First-principles data

At the r2SCAN level, SmAgSe2 [R-3m] shows a net spin moment of 1.26 μB/atom. At the r2SCAN level, Co3NbGe2 [P4/mmm] shows a net spin moment of 0.36 μB/atom. According to PBEsol+SOC, ZnCu2CrN [P4/mmm] (-4.5% biaxial (001) strain at constant perpendicular cell length) has a net spin moment of 0.20 μB/atom. According to r2SCAN+SOC, CrRbTe2O8 [P-3] has a net spin moment of 0.25 μB/atom.